Formula, Space group, System, Theory, Remark, Result
monoclinic tin(II) oxalate (SnC₂O₄), "C2/c, monoclinic", -1.5% (001) biaxial strain, r2SCAN+rVV10, -, volume per atom 13 A^3/atom
Mg3Y2Co2, Cmmm, -, HSE, without LO-TO splitting, maximum zone-center phonon frequency (no LO-TO splitting) 241 cm⁻¹
orthorhombic MgHf₄TiNi₆, "Imm2, orthorhombic", +1% (001) biaxial strain, vdW-DF2, -, D(E) averaged from about 0.4 eV below to about 0.4 eV above EF 0.821 states/eV per atom
monoclinic Rb₂LaBiTe₄, "P2/m, monoclinic", under an applied pressure of 1 GPa, PET-OMat-S (machine-learned potential), -, Voigt–Reuss–Hill shear modulus 15.20 GPa; E_Hill 38.76 GPa; Poisson's ratio (Voigt–Reuss–Hill average) 0.275; polycrystalline P-wave velocity 3.007 km s⁻¹; polycrystalline transverse sound velocity 1.675 km s⁻¹; Debye temperature from elastic wave velocities 163.2 K
Pt3PdGe4, Pm, -, GGA-PBEsol, -, Debye temperature from elastic wave velocities 292.1 K
cubic Rb₃TaTe₄, "I4̄3m, cubic", +1.2% (001) biaxial strain, HSE, -, computed smallest direct gap 2.094 eV; mh* (harmonic average over directions) 0.895 m₀; strain energy 1.524 meV atom⁻¹; half-trace of the in-plane stress tensor (compression negative) 0.311 GPa
tetragonal Al₂GeSe, "I4̄2d, tetragonal", -, GGA-PBEsol, -, Debye temperature from elastic wave velocities 336.1 K
tetragonal Sr₂Au₂Bi, "P4/mbm, tetragonal", -, vdW-DF2, doubtful: it includes the strain energy of another functional's geometry, E − E(Cmmm) 26.83 meV atom⁻¹
triclinic CuAgCdSnSe₂Te₂, "P1, triclinic", -, PET-MAD-S 1.6 (machine-learned potential), -, K0 47 GPa
Cr2Ga2S5, P63/mmc, -, r2SCAN+rVV10, -, volumetric mass density 3.843 g cm⁻³; mean nearest-neighbour distance 2.334 Å; a-axis lattice constant 3.657 Å; c-axis lattice parameter 30.13 Å; average of the 7 shortest interatomic distances from the Cr site 2.593 Å
Ga5Al3Se7S, P3m1, +4.5% shear strain between [11-20] and [0001], optB88-vdW, -, computed smallest direct gap 0.846 eV
ZrAuGa, P-6m2, -, OFR2, -, computed band gap 0.0 eV
orthorhombic Y₃Sb₂Se, "Immm, orthorhombic", -, SG4, -, volume per atom 27 A^3/atom
monoclinic CeY₃Rh₄P₄, "C2, monoclinic", -, HSE, "doubtful: the average over energy may be far from the value at the Fermi level itself, and can even change the other way", D(E) averaged from about 0.4 eV below to about 0.4 eV above EF 0.439 states/eV per atom
tetragonal VMn₂Ge, "P4/mmm, tetragonal", -2.4% (100) biaxial strain, AM05, -, net spin moment 0.2 μ_B/atom
trigonal Al₃B₃N₃SbP₂, "P31m, trigonal", "under biaxial strain of +1.5% in the (0001) plane, other dimensions fixed", HSE, -, computed band gap 1.2 eV